gaseous Si(OMe)3⁻, singlet, anion of: trimethoxosilicon; ωB97X-D3(BJ); shortest centre–ligand Si–O bond distance: 1.721 Å; maximum centre-to-ligand Si–O distance: 1.756 Å; smallest angle subtended at silicon by two bonded oxygen atoms: 95 degrees; max. bond angle O-Si-O: 101 degrees
gaseous Si(OMe)2(OtBu)⁺, singlet, cation of: (tert-butoxo)dimethoxosilicon; ωB97X-D3(BJ); shortest centre–ligand Si–O bond distance: 1.555 Å; maximum centre-to-ligand Si–O distance: 1.566 Å; smallest angle subtended at silicon by two bonded oxygen atoms: 118 degrees; max. bond angle O-Si-O: 122 degrees
gaseous Si(OMe)(OEt)⁻, doublet, anion of: ethoxo(methoxo)silicon; ωB97X-D3(BJ) (remark: more diffuse functions might bind the anion more; the ion is at best metastable); shortest centre–ligand Si–O bond distance: 1.717 Å; maximum centre-to-ligand Si–O distance: 1.744 Å; θ_O-Si-O: 96 degrees
gaseous Si(OtBu)2, name: bis(tert-butoxo)silicon; ωB97X-D3(BJ); shortest centre–ligand Si–O bond distance: 1.633 Å; maximum centre-to-ligand Si–O distance: 1.658 Å; θ_O-Si-O: 103 degrees
gaseous Si(OEt)2⁻, doublet, anion of: diethoxosilicon; ωB97X-D3(BJ) (remark: more diffuse functions might bind the anion more; the ion is at best metastable); shortest centre–ligand Si–O bond distance: 1.719 Å; maximum centre-to-ligand Si–O distance: 1.745 Å; θ_O-Si-O: 96 degrees
O$_2$Si (P3$_1$21, No. 152), trigonal α-quartz lattice, stretched along [10-1-1], other strains unconstrained; DFT-r2SCAN (remark: the indices depend on the axes' setting, which may be turned 180° about c from the usual one); shortest Si–O bond length at peak stress among bonds present in the unstrained crystal: 1.61 Å; length of the longest original Si–O bond at the stress maximum: 1.62 Å
gaseous Si(OH)3(OMe), name: trihydroxy(methoxy)silane; ωB97X-D3(BJ); shortest centre–ligand Si–O bond distance: 1.627 Å; maximum centre-to-ligand Si–O distance: 1.638 Å; smallest angle subtended at silicon by two bonded oxygen atoms: 106 degrees; max. bond angle O-Si-O: 115 degrees
gaseous Si(OMe)3(OCH2CF3)⁺, doublet, cation of: trimethoxy(2,2,2-trifluoroethoxy)silane; ωB97X-D3(BJ); shortest centre–ligand Si–O bond distance: 1.580 Å; maximum centre-to-ligand Si–O distance: 1.778 Å; smallest angle subtended at silicon by two bonded oxygen atoms: 96 degrees; max. bond angle O-Si-O: 119 degrees
gaseous Si(OMe)3(OCH2CF3); PBE0-D3(BJ); shortest center-to-ligand Si-O distance: 1.623 Å; longest Si-O bond length, centre to ligand: 1.637 Å; IAO partial charge of the central Si atom: 1.83 e; atoms-in-molecules (AIM) charge of the central Si atom: 3.27 e
gaseous Si(OH)2(OMe)2⁺, doublet, cation of: dihydroxydimethoxysilane; ωB97X-D3(BJ); shortest centre–ligand Si–O bond distance: 1.592 Å; maximum centre-to-ligand Si–O distance: 1.759 Å; smallest angle subtended at silicon by two bonded oxygen atoms: 95 degrees; max. bond angle O-Si-O: 120 degrees
gaseous SiO(OH)2⁻, doublet, anion of: dihydroxooxosilicon; ωB97X-D3(BJ); shortest centre–ligand Si–O bond distance: 1.561 Å; maximum centre-to-ligand Si–O distance: 1.700 Å; smallest angle subtended at silicon by two bonded oxygen atoms: 101 degrees; max. bond angle O-Si-O: 116 degrees
gaseous Si(OMe)3(OSiMe3); PBE0-D3(BJ); shortest center-to-ligand Si-O distance: 1.612 Å; longest Si-O bond length, centre to ligand: 1.628 Å; IAO partial charge of the central Si atom: 1.82 e; atoms-in-molecules (AIM) charge of the central Si atom: 3.28 e